orthorhombic LaCoAl<sub>4</sub> (Pmma) / r2SCAN / density: 4.68 g/cm3 / energy relative to competing phases: -3 meV/atom / atomisation energy per atom: 4.34 eV per atom / DOS at E<sub>F</sub>: 0.20 per eV per atom; vs experiment: density = 4.61 g/cm³ (orthorhombic)
hexagonal UIrAl (P-62m) / r2SCAN / density: 13.34 g/cm3 / energy relative to competing phases: -77 meV/atom / atomisation energy per atom: 6.20 eV per atom / DOS at E<sub>F</sub>: 0.60 per eV per atom